* Ta2WRu5B2 (space group P4/mbm): DFT (r2SCAN) average Bader volume of Ta 13.2 Å3, average Bader volume of W 14.0 Å3, average Bader volume of Ru 15.2 Å3, average Bader volume of B 7.0 Å3
* Mg2TeSe (space group Cm): r2SCAN+rVV10 elastic constant C46 5.1 GPa
* NiPd14Cu (space group Amm2): DFT (r2SCAN) ħω_p 4.79 eV, root mean square (RMS) electron velocity on the Fermi surface 3.57 ×10⁵ m/s, resistivity–mean free path product (ρλ) 9.82 ×10⁻¹⁶ Ω m², plasma frequency along the direction where it is lowest 4.08 eV, largest principal plasma frequency 5.28 eV, ρλ product along the best axis 8.20 ×10⁻¹⁶ Ω m²
* La2Pt4Zn5 (space group Fmmm): DFT (r2SCAN) ħω_p 3.25 eV, root mean square (RMS) electron velocity on the Fermi surface 4.60 ×10⁵ m/s, resistivity–mean free path product (ρλ) 23.2 ×10⁻¹⁶ Ω m², plasma frequency along the direction where it is lowest 3.06 eV, largest principal plasma frequency 3.60 eV, ρλ product along the best axis 22.0 ×10⁻¹⁶ Ω m²
* FeTi6N4 (space group Cmcm): DFT (r2SCAN) hyperbolic spectral bandwidth Δ(ħω) 0.00 eV, mean imaginary part of the interband dielectric function from 800 to 2500 nm 37
* Li2BaBr4 (space group I-42d): r2SCAN+rVV10 electron band mass 0.39 m_0
* Gd6PuO12 (space group R-3): r2SCAN+U NN Pu–O separation 2.08 Å, NN Gd–O separation 2.25 Å
* Sc2Rh2O7 (space group Fd-3m): DFT (r2SCAN) interband part of Im ε(ω) at a photon energy of 0.5 eV 17, interband part of Im ε(ω) at a photon energy of 0.75 eV 6.3, interband part of Im ε(ω) at a photon energy of 1 eV 2.8, interband part of Im ε(ω) at a photon energy of 1.25 eV 1.9, interband part of Im ε(ω) at a photon energy of 1.5 eV 0.42, interband part of Im ε(ω) at a photon energy of 2 eV 0.45